Bi migration in bulk Rh by RPBE (remark: the same calculation in r2SCAN missed its lab check) → migration barrier of the pair of substitutional Bi and a vacancy on Rh sites 1.82 eV